First-principles data

AgPd6V (space group P4/mmm) by r2SCAN meta-GGA → relative change in magnetic moment per unit volumetric strain, (dM/M)/(dV/V) 2.62, inverse volume compressibility 170 GPa
SbTm3 (space group P4_2/n) by r2SCAN+rVV10 (remark: 4f moments left out) → relative change in magnetic moment per unit volumetric strain, (dM/M)/(dV/V) 0.41, inverse volume compressibility 66.0 GPa
FeMnZr2 (space group P4/mmm) by r2SCAN meta-GGA → relative change in magnetic moment per unit volumetric strain, (dM/M)/(dV/V) 1.30, inverse volume compressibility 90.7 GPa
LaCrGe3 (space group P63/mmc) by r2SCAN meta-GGA → relative change in magnetic moment per unit volumetric strain, (dM/M)/(dV/V) 1.43, inverse volume compressibility 76.5 GPa
Ti7Co6 (space group R-3m) by r2SCAN meta-GGA → relative change in magnetic moment per unit volumetric strain, (dM/M)/(dV/V) 11.1, inverse volume compressibility 159 GPa
BaIrSi (space group P4/nmm) by r2SCAN+rVV10 → relative change in magnetic moment per unit volumetric strain, (dM/M)/(dV/V) -2.46, inverse volume compressibility 26.1 GPa
Ag6NiBr12 (space group R-3) by r2SCAN+U+rVV10 → relative change in magnetic moment per unit volumetric strain, (dM/M)/(dV/V) 0.08, inverse volume compressibility 36.0 GPa
PtSbTi6 (space group Pm-3) by r2SCAN meta-GGA → relative change in magnetic moment per unit volumetric strain, (dM/M)/(dV/V) 11.9, inverse volume compressibility 142 GPa
HfMn4Zr (space group P6_3mc) by r2SCAN meta-GGA → relative change in magnetic moment per unit volumetric strain, (dM/M)/(dV/V) 1.30, inverse volume compressibility 89.0 GPa
CoNiZr (space group Imma) by r2SCAN meta-GGA → relative change in magnetic moment per unit volumetric strain, (dM/M)/(dV/V) 2.51, inverse volume compressibility 164 GPa
CoGe2RhY (space group I-4m2) by r2SCAN meta-GGA → relative change in magnetic moment per unit volumetric strain, (dM/M)/(dV/V) 2.66, inverse volume compressibility 128 GPa
La3Si (space group Pnma) by r2SCAN meta-GGA → relative change in magnetic moment per unit volumetric strain, (dM/M)/(dV/V) 3.32, inverse volume compressibility 32.4 GPa
Al8FeSc2 (space group P4/mmm) by r2SCAN meta-GGA → relative change in magnetic moment per unit volumetric strain, (dM/M)/(dV/V) 2.38, inverse volume compressibility 96.2 GPa
As4CrFe (space group P2/m) by r2SCAN meta-GGA → relative change in magnetic moment per unit volumetric strain, (dM/M)/(dV/V) 1.83, inverse volume compressibility 105 GPa
MnPd7Te2 (space group I4/mmm) by r2SCAN meta-GGA → relative change in magnetic moment per unit volumetric strain, (dM/M)/(dV/V) 0.11, inverse volume compressibility 131 GPa
Y2Zr (space group I4/mmm) by r2SCAN meta-GGA → relative change in magnetic moment per unit volumetric strain, (dM/M)/(dV/V) 4.58, inverse volume compressibility 40.5 GPa